First-principles data

W3IrPt2 [No. 123], keeping the Nb3IrPt2 lattice / OFR2 / average DOS within approximately ±0.2 eV of the Fermi level 0.723 states/eV per atom
ordered ScTe0.5Se0.5 [No. 187] / r²SCAN-L / ΔHf -1.46 eV per atom
TaWRu [Amm2] / r²SCAN+SOC / ΔHf -0.08 eV per atom
RbK2P [Fm-3m] / PET-MAD-S 1.6 (machine-learned potential) / Voigt–Reuss–Hill shear modulus 6.78 GPa / polycrystalline Young's modulus (Hill) 18.11 GPa / C11 21.88 GPa / C12 16.56 GPa / C44 12.44 GPa / VRH Poisson's ratio 0.335
AlSiS3 [No. 162] / PBEsol / Debye characteristic temperature from elastic data 507.2 K
inverse spinel MgGa2O4 [No. 74] / HSE06 / theoretical minimum direct band gap 4.566 eV
B11 TiAg [No. 129] / HISS (remark: without LO-TO splitting) / highest Γ-point phonon frequency 328 cm⁻¹
Zr3InC [No. 221] / PBEsol / average DOS within approximately ±0.2 eV of the Fermi level 0.501 states/eV per atom / Voigt–Reuss–Hill shear modulus 82.06 GPa / polycrystalline Young's modulus (Hill) 206.8 GPa / C11 282.7 GPa / C12 73.91 GPa / C44 69.80 GPa